Within r2SCAN+rVV10, a neutral gold antisite on the indium site in Cr-Au-In compound CrAu6In [P4/mmm] (32 atoms/cell) (remark: not the ground state) is found to have a density of states within about 0.4 eV of the Fermi level of 0.354 states/eV per atom, a spin polarisation near the Fermi level of 2.81 %, a net spin moment of the cell of 17.1 μB and a largest spin moment on one atom of 3.976 μB. Sb substituting for Co (12-fold site) in Co4N [Pm-3m] (1 in 28) was studied in hybrid DFT (HSE06), where its net spin moment of the cell equals 47.52 μB and its largest spin moment on one atom equals 2.275 μB. Within HSE12s, a film, in (110) orientation, of Ti-Ru-Ni-Al compound TiRu2Ni3Al4 (roughly 8 Å in thickness, outermost Al sites occupied by Pt) is found to have a density of states within about 0.2 eV of the Fermi level of 0.481 states/eV per atom. Er substituting for Sr (8-fold site) in SrHfO3 [Cmcm] (12.5% Er) was studied in DFT-PBEsol (remark: doubtful), where its net spin moment of the cell equals 2.259 μB and its largest spin moment on one atom equals 2.261 μB. Within MACE-MPA-0 (machine-learned potential), the (010) surface of α-lead dioxide (14.8 Å thick) is found to have a surface energy of 0.82 J/m2. A neutral niobium antisite on the scandium site in Sc-Nb-Co compound ScNbCo4 [F-43m] (24 atoms/cell) was studied in DFT (r2SCAN) (remark: doubtful: the cells may be in different spin or electronic states, so their differences needn't come from the stated change), where its mean outward shift of the defect site's first shell of neighbours equals -0.016 Å and its largest shift of a host atom equals 0.084 Å. Within DFT (r2SCAN), ordered Hg0.6Zn0.4Te [R3m] is found to have a volume of 32.6 Å³/atom. The (110) surface of Ni-Cu-Al compound NiCuAl2 [Fm-3m] (10.3 Å thick) was studied in DFT (LDA) (remark: doubtful), where its density of states within about 0.2 eV of the Fermi level equals 0.335 states/eV per atom.